A C-on-Si antisite neighboring a substitutional vanadium impurity at the Si site in 4H-CSi (4H polytype, charge +1, on the Si site with 4 C at 1.88 to 1.89 Å and the Si site with 4 C at 1.89 to 1.90 Å, atom: V with 4 C at 1.91 to 1.97 Å, part of the defect) was studied in r2SCAN ΔSCF (remark: such values missed their lab check, which had only other elements), where its initial-state component of the V 2p binding-energy shift, referenced to vanadium (V, not a vacancy) on the Si site, q = +1 equals -0.05 eV.